r2SCAN on HSE06 geometries gives Al-site Ge paired with Al-site Ge in AlN (charge +1, spin 1/2, about Cs symmetry, nucleus: Al with 4 N at 1.88 to 1.90 Å, 6.23 Å from the atom with the most spin, mean of 2 alike) (remark: this charge is never the stable one) an aluminum-27 nuclear quadrupole coupling eQV_zz/h of 1.82 MHz and a spin density integrated over the atom's Voronoi cell of 0.003 electrons. PBEsol on HSE06 geometries predicts that C on Al's site next to La on Al's site in α-Al2O3 (R-3c) (charge +2, spin 1/2, about C1 symmetry, nucleus: Al with 6 O at 1.84 to 1.97 Å, 3.75 Å from the atom with the most spin) (remark: the sign means little, as η is near 1) has an aluminum-27 nuclear quadrupole coupling eQV_zz/h of -2.02 MHz.